Simulation summary

* ordered In₀.₄Ga₀.₂Al₀.₄N in R3m, rhombohedral, +2% uniaxial deformation along [11̄00]: r2SCAN mean transverse strain -0.508 %
* Hf-V-Pt compound Hf₂V₃Pt in R3̄m, rhombohedral, +1.5% uniaxial deformation along [0001]: r2SCAN mean transverse strain -0.495 %
* Cs₂SeF₂Cl₄ in I4/mmm, tetragonal, +1.5% uniaxial deformation along [110]: r2SCAN mean transverse strain -0.371 %
* strontium lead sulfide (SrPb₃S₄) in R3̄m, rhombohedral, -1% uniaxial deformation along [11̄00]: r2SCAN mean transverse strain 0.309 %
* ordered MgS₀.₅Te₀.₅ in P3m1, trigonal, -3% uniaxial deformation along [0001]: HSE06 mean transverse strain 0.953 %
* ordered MgS₀.₂Se₀.₂Te₀.₆ in R3m, rhombohedral, -0.8% uniaxial deformation along [0001]: r2SCAN mean transverse strain 0.229 %
* Rh-Ag compound RhAg₄ in I4/m, tetragonal, -1.2% uniaxial deformation along [001]: r2SCAN mean transverse strain 0.517 %
* Ge₆SiC in R3m, rhombohedral, -0.5% uniaxial deformation along [0001]: r2SCAN mean transverse strain 0.080 %
* ZnAlSbTe in R3m, rhombohedral, +1% uniaxial deformation along [11̄00]: r2SCAN mean transverse strain -0.251 %
* ordered Sn₀.₄Si₀.₄Ge₀.₂ in R3m, rhombohedral, -1.6% uniaxial deformation along [0001]: r2SCAN mean transverse strain 0.300 %
* W-Ni-Al compound W₂NiAl₃ in R3̄m, rhombohedral, -3% uniaxial deformation along [0001]: r2SCAN mean transverse strain 0.732 %
* ordered Ga₀.₂Al₀.₈N in I4/m, tetragonal, +0.5% uniaxial deformation along [001]: r2SCAN mean transverse strain -0.144 %